Computed values

With DFT (r2SCAN), we obtain for an O atom (bonded to 3 Ga and 1 Zn; 3.38 Å from the defect) at an O vacancy (charge +2; the missing O was bonded to 2 Ga and 1 Zn; nearest metals Ga at 1.8 Å, Zn at 2.4 Å, Ga at 2.5 Å, Ga at 3.2 Å and Ga at 3.5 Å) in amorphous gallium zinc oxide with an atomic Ga:Zn ratio of 5:1 (remark: not checked against measurements; a learned potential made the glass; without the cell's charged background, about 0.2 eV higher per unit of positive charge; with the core hole its sign may differ) an initial-state O 1s binding energy relative to the average for oxygen in the defect-free film of 0.28 eV and a ΔEB(O 1s, initial state) with respect to the same site in the defect-free cell of 0.34 eV.